Calculated properties

monoclinic EuB2S4 (space group P2_1/c, #14) | HSE06 hybrid DFT | calculated direct band gap: 2.97 eV
monoclinic PaErSr2S6 (space group P2_1/c, #14) | HSE06 hybrid DFT (remark: 4f levels left out) | calculated direct band gap: 3.20 eV | calculated Eg (with SOC): 2.96 eV | calculated direct gap Eg,dir with spin-orbit coupling included: 2.96 eV
monoclinic GaLi3K2O4 (space group P2_1/c, #14) | r2SCAN meta-GGA | calculated direct band gap: 4.36 eV
C4H2Cl2N2S (space group P21/c) | HSE06 hybrid DFT | calculated direct band gap: 3.45 eV | calculated Eg (with SOC): 3.35 eV